Calculated properties

According to DFT-r2SCAN, AlTh in Cmcm (+1.2% uniaxial strain parallel to [100]) (remark: without LO-TO splitting) has a highest zone-center phonon frequency of 343 cm⁻¹.
At the revPBE level, bcc platinum (remark: doubtful: it includes the strain energy of another functional's geometry) shows an energy relative to the fcc structure of 101.5 meV/atom.